## Ta₃O₇F (Cmm2), temperature: 300
Boltzmann equation in the hybrid HSE06 results
direction-averaged lattice thermal conductivity κ_lat at 300 K from the HSE06 phonon BTE: 10.49 W m⁻¹ K⁻¹
lowest principal lattice thermal conductivity (LTC) at 300 K from an HSE06 phonon BTE calculation: 7.40 W m⁻¹ K⁻¹
κL,max/κL,min at 300 K (HSE06, BTE): 2.25
average phonon linewidth-to-frequency ratio at 300 K from the Boltzmann transport equation with HSE06: 2.71 %
coherence fraction κC/κL at 300 K (HSE06, BTE): 6.17 %

## ordered Mg₀.₅Hg₀.₅SiP₂ (I-4), temperature: 300
Boltzmann equation in the hybrid HSE06 results
direction-averaged lattice thermal conductivity κ_lat at 300 K from the HSE06 phonon BTE: 7.57 W m⁻¹ K⁻¹
lowest principal lattice thermal conductivity (LTC) at 300 K from an HSE06 phonon BTE calculation: 7.35 W m⁻¹ K⁻¹
κL,max/κL,min at 300 K (HSE06, BTE): 1.04
average phonon linewidth-to-frequency ratio at 300 K from the Boltzmann transport equation with HSE06: 1.08 %
coherence fraction κC/κL at 300 K (HSE06, BTE): 1.51 %

## Hg2BeTe3 (Cmc21), temperature: 300
Boltzmann equation in the hybrid HSE06 results
direction-averaged lattice thermal conductivity κ_lat at 300 K from the HSE06 phonon BTE: 1.31 W m⁻¹ K⁻¹
lowest principal lattice thermal conductivity (LTC) at 300 K from an HSE06 phonon BTE calculation: 1.13 W m⁻¹ K⁻¹
κL,max/κL,min at 300 K (HSE06, BTE): 1.35
average phonon linewidth-to-frequency ratio at 300 K from the Boltzmann transport equation with HSE06: 3.35 %

## MnSr₂SbO₆ (I4/m), temperature: 300
Boltzmann equation in the hybrid HSE06 results
remark: without scattering by spins
direction-averaged lattice thermal conductivity κ_lat at 300 K from the HSE06 phonon BTE: 3.72 W m⁻¹ K⁻¹
lowest principal lattice thermal conductivity (LTC) at 300 K from an HSE06 phonon BTE calculation: 3.23 W m⁻¹ K⁻¹
κL,max/κL,min at 300 K (HSE06, BTE): 1.23

## ordered Mg₀.₂₅Hg₀.₂₅Zn₀.₅Se (I-42m), temperature: 300
Boltzmann equation in the hybrid HSE06 results
direction-averaged lattice thermal conductivity κ_lat at 300 K from the HSE06 phonon BTE: 3.29 W m⁻¹ K⁻¹
lowest principal lattice thermal conductivity (LTC) at 300 K from an HSE06 phonon BTE calculation: 3.03 W m⁻¹ K⁻¹
κL,max/κL,min at 300 K (HSE06, BTE): 1.13
average phonon linewidth-to-frequency ratio at 300 K from the Boltzmann transport equation with HSE06: 1.82 %
coherence fraction κC/κL at 300 K (HSE06, BTE): 3.28 %

## chalcopyrite copper indium diselenide (I-42d), temperature: 300
Boltzmann equation in the hybrid HSE06 results
direction-averaged lattice thermal conductivity κ_lat at 300 K from the HSE06 phonon BTE: 6.85 W m⁻¹ K⁻¹
lowest principal lattice thermal conductivity (LTC) at 300 K from an HSE06 phonon BTE calculation: 6.64 W m⁻¹ K⁻¹
κL,max/κL,min at 300 K (HSE06, BTE): 1.09
average phonon linewidth-to-frequency ratio at 300 K from the Boltzmann transport equation with HSE06: 3.12 %
coherence fraction κC/κL at 300 K (HSE06, BTE): 1.84 %
experiment: thermal conductivity 3.7 W/(m K) (chalcopyrite, 300 K)

## geikielite (magnesium titanate) (R-3), temperature: 300
Boltzmann equation in the hybrid HSE06 results
direction-averaged lattice thermal conductivity κ_lat at 300 K from the HSE06 phonon BTE: 11.14 W m⁻¹ K⁻¹
lowest principal lattice thermal conductivity (LTC) at 300 K from an HSE06 phonon BTE calculation: 10.48 W m⁻¹ K⁻¹
κL,max/κL,min at 300 K (HSE06, BTE): 1.10
average phonon linewidth-to-frequency ratio at 300 K from the Boltzmann transport equation with HSE06: 1.92 %
coherence fraction κC/κL at 300 K (HSE06, BTE): 5.21 %
experiment: thermal conductivity 6.7 W/(m K) (ceramic, 298 K, 1.7% porosity)

## Mg₂SrF₆ (P-31m), temperature: 300
Boltzmann equation in the hybrid HSE06 results
direction-averaged lattice thermal conductivity κ_lat at 300 K from the HSE06 phonon BTE: 5.67 W m⁻¹ K⁻¹
lowest principal lattice thermal conductivity (LTC) at 300 K from an HSE06 phonon BTE calculation: 4.46 W m⁻¹ K⁻¹
κL,max/κL,min at 300 K (HSE06, BTE): 1.41
average phonon linewidth-to-frequency ratio at 300 K from the Boltzmann transport equation with HSE06: 2.20 %
coherence fraction κC/κL at 300 K (HSE06, BTE): 7.00 %

## InAg₂BS₄ (I-4), temperature: 300
Boltzmann equation in the hybrid HSE06 results
direction-averaged lattice thermal conductivity κ_lat at 300 K from the HSE06 phonon BTE: 0.79 W m⁻¹ K⁻¹
lowest principal lattice thermal conductivity (LTC) at 300 K from an HSE06 phonon BTE calculation: 0.69 W m⁻¹ K⁻¹
κL,max/κL,min at 300 K (HSE06, BTE): 1.23
average phonon linewidth-to-frequency ratio at 300 K from the Boltzmann transport equation with HSE06: 3.64 %
coherence fraction κC/κL at 300 K (HSE06, BTE): 14.61 %

## InZn₂AgTe₄ (I-4), temperature: 300, grain: 20
Boltzmann equation in the hybrid HSE06 results
direction-averaged lattice thermal conductivity κ_lat at 300 K from the HSE06 phonon BTE: 4.39 W m⁻¹ K⁻¹
lowest principal lattice thermal conductivity (LTC) at 300 K from an HSE06 phonon BTE calculation: 4.32 W m⁻¹ K⁻¹
κL,max/κL,min at 300 K (HSE06, BTE): 1.02
average phonon linewidth-to-frequency ratio at 300 K from the Boltzmann transport equation with HSE06: 1.49 %
coherence fraction κC/κL at 300 K (HSE06, BTE): 1.92 %
κl,avg (HSE06, T = 300 K, grain size 20 nm): 1.09 W m⁻¹ K⁻¹

## MgZnS2 (P-4m2), temperature: 300
Boltzmann equation in the hybrid HSE06 results
direction-averaged lattice thermal conductivity κ_lat at 300 K from the HSE06 phonon BTE: 17.45 W m⁻¹ K⁻¹
lowest principal lattice thermal conductivity (LTC) at 300 K from an HSE06 phonon BTE calculation: 14.93 W m⁻¹ K⁻¹
κL,max/κL,min at 300 K (HSE06, BTE): 1.25
average phonon linewidth-to-frequency ratio at 300 K from the Boltzmann transport equation with HSE06: 0.90 %
coherence fraction κC/κL at 300 K (HSE06, BTE): 1.00 %

## BeGeAs₂ (I-42d), temperature: 300
Boltzmann equation in the hybrid HSE06 results
direction-averaged lattice thermal conductivity κ_lat at 300 K from the HSE06 phonon BTE: 50.65 W m⁻¹ K⁻¹
lowest principal lattice thermal conductivity (LTC) at 300 K from an HSE06 phonon BTE calculation: 49.99 W m⁻¹ K⁻¹
κL,max/κL,min at 300 K (HSE06, BTE): 1.02
average phonon linewidth-to-frequency ratio at 300 K from the Boltzmann transport equation with HSE06: 0.23 %
coherence fraction κC/κL at 300 K (HSE06, BTE): 0.29 %

## cobalt manganite (I4₁/amd), temperature: 300
Boltzmann equation in the hybrid HSE06 results
remark: without scattering by spins
direction-averaged lattice thermal conductivity κ_lat at 300 K from the HSE06 phonon BTE: 18.98 W m⁻¹ K⁻¹
lowest principal lattice thermal conductivity (LTC) at 300 K from an HSE06 phonon BTE calculation: 12.35 W m⁻¹ K⁻¹
κL,max/κL,min at 300 K (HSE06, BTE): 1.81

## cubic perovskite cesium calcium fluoride, temperature: 300
Boltzmann equation in the hybrid HSE06 results
direction-averaged lattice thermal conductivity κ_lat at 300 K from the HSE06 phonon BTE: 2.79 W m⁻¹ K⁻¹
lowest principal lattice thermal conductivity (LTC) at 300 K from an HSE06 phonon BTE calculation: 2.79 W m⁻¹ K⁻¹
κL,max/κL,min at 300 K (HSE06, BTE): 1.00
average phonon linewidth-to-frequency ratio at 300 K from the Boltzmann transport equation with HSE06: 4.80 %
coherence fraction κC/κL at 300 K (HSE06, BTE): 9.24 %

## CuGeAsTe (R3m), temperature: 300
Boltzmann equation in the hybrid HSE06 results
remark: without scattering by electrons; metallic, and in good metals electrons carry most of the heat; the lattice part leaves out scattering by electrons, so may be too high
direction-averaged lattice thermal conductivity κ_lat at 300 K from the HSE06 phonon BTE: 12.12 W m⁻¹ K⁻¹
lowest principal lattice thermal conductivity (LTC) at 300 K from an HSE06 phonon BTE calculation: 10.61 W m⁻¹ K⁻¹
κL,max/κL,min at 300 K (HSE06, BTE): 1.21

## CuHg2AlTe4 (I-4), temperature: 300
Boltzmann equation in the hybrid HSE06 results
direction-averaged lattice thermal conductivity κ_lat at 300 K from the HSE06 phonon BTE: 1.55 W m⁻¹ K⁻¹
lowest principal lattice thermal conductivity (LTC) at 300 K from an HSE06 phonon BTE calculation: 1.51 W m⁻¹ K⁻¹
κL,max/κL,min at 300 K (HSE06, BTE): 1.08
average phonon linewidth-to-frequency ratio at 300 K from the Boltzmann transport equation with HSE06: 3.40 %
coherence fraction κC/κL at 300 K (HSE06, BTE): 4.00 %

## delta-strontium metasilicate, temperature: 300
Boltzmann equation in the hybrid HSE06 results
direction-averaged lattice thermal conductivity κ_lat at 300 K from the HSE06 phonon BTE: 2.19 W m⁻¹ K⁻¹
lowest principal lattice thermal conductivity (LTC) at 300 K from an HSE06 phonon BTE calculation: 1.72 W m⁻¹ K⁻¹
κL,max/κL,min at 300 K (HSE06, BTE): 1.66
average phonon linewidth-to-frequency ratio at 300 K from the Boltzmann transport equation with HSE06: 2.33 %
coherence fraction κC/κL at 300 K (HSE06, BTE): 14.45 %

## aluminum arsenide, temperature: 300
Boltzmann equation in the hybrid HSE06 results
direction-averaged lattice thermal conductivity κ_lat at 300 K from the HSE06 phonon BTE: 97.84 W m⁻¹ K⁻¹
lowest principal lattice thermal conductivity (LTC) at 300 K from an HSE06 phonon BTE calculation: 97.84 W m⁻¹ K⁻¹
κL,max/κL,min at 300 K (HSE06, BTE): 1.00
average phonon linewidth-to-frequency ratio at 300 K from the Boltzmann transport equation with HSE06: 0.25 %
coherence fraction κC/κL at 300 K (HSE06, BTE): 0.32 %
experiment: thermal conductivity 0.91 W/(cm K) (zincblende, 300 K)

## Cu₃Ag₃P₂S₈ (P1), temperature: 300
Boltzmann equation in the hybrid HSE06 results
direction-averaged lattice thermal conductivity κ_lat at 300 K from the HSE06 phonon BTE: 0.69 W m⁻¹ K⁻¹
lowest principal lattice thermal conductivity (LTC) at 300 K from an HSE06 phonon BTE calculation: 0.62 W m⁻¹ K⁻¹
κL,max/κL,min at 300 K (HSE06, BTE): 1.21
average phonon linewidth-to-frequency ratio at 300 K from the Boltzmann transport equation with HSE06: 7.02 %

## Al₂GeS (I-42d), temperature: 300
Boltzmann equation in the hybrid HSE06 results
direction-averaged lattice thermal conductivity κ_lat at 300 K from the HSE06 phonon BTE: 16.13 W m⁻¹ K⁻¹
lowest principal lattice thermal conductivity (LTC) at 300 K from an HSE06 phonon BTE calculation: 15.95 W m⁻¹ K⁻¹
κL,max/κL,min at 300 K (HSE06, BTE): 1.03
average phonon linewidth-to-frequency ratio at 300 K from the Boltzmann transport equation with HSE06: 0.75 %
coherence fraction κC/κL at 300 K (HSE06, BTE): 1.43 %

## 9R-barium metasilicate, temperature: 300
Boltzmann equation in the hybrid HSE06 results
direction-averaged lattice thermal conductivity κ_lat at 300 K from the HSE06 phonon BTE: 4.14 W m⁻¹ K⁻¹
lowest principal lattice thermal conductivity (LTC) at 300 K from an HSE06 phonon BTE calculation: 3.28 W m⁻¹ K⁻¹
κL,max/κL,min at 300 K (HSE06, BTE): 1.78
average phonon linewidth-to-frequency ratio at 300 K from the Boltzmann transport equation with HSE06: 5.02 %
coherence fraction κC/κL at 300 K (HSE06, BTE): 15.51 %

## BaMn₂O₉As₂ (C2), temperature: 300
Boltzmann equation in the hybrid HSE06 results
remark: without scattering by spins
direction-averaged lattice thermal conductivity κ_lat at 300 K from the HSE06 phonon BTE: 2.55 W m⁻¹ K⁻¹
lowest principal lattice thermal conductivity (LTC) at 300 K from an HSE06 phonon BTE calculation: 1.44 W m⁻¹ K⁻¹
κL,max/κL,min at 300 K (HSE06, BTE): 2.53

## Sr₆CdZrB₆O₁₈ (R-3), temperature: 300
Boltzmann equation in the hybrid HSE06 results
direction-averaged lattice thermal conductivity κ_lat at 300 K from the HSE06 phonon BTE: 1.05 W m⁻¹ K⁻¹
lowest principal lattice thermal conductivity (LTC) at 300 K from an HSE06 phonon BTE calculation: 0.98 W m⁻¹ K⁻¹
κL,max/κL,min at 300 K (HSE06, BTE): 1.21
average phonon linewidth-to-frequency ratio at 300 K from the Boltzmann transport equation with HSE06: 6.05 %
coherence fraction κC/κL at 300 K (HSE06, BTE): 48.13 %

## LaAsP4 (P21/m), temperature: 300
Boltzmann equation in the hybrid HSE06 results
direction-averaged lattice thermal conductivity κ_lat at 300 K from the HSE06 phonon BTE: 4.88 W m⁻¹ K⁻¹
lowest principal lattice thermal conductivity (LTC) at 300 K from an HSE06 phonon BTE calculation: 2.72 W m⁻¹ K⁻¹
κL,max/κL,min at 300 K (HSE06, BTE): 2.33
average phonon linewidth-to-frequency ratio at 300 K from the Boltzmann transport equation with HSE06: 1.00 %
coherence fraction κC/κL at 300 K (HSE06, BTE): 1.68 %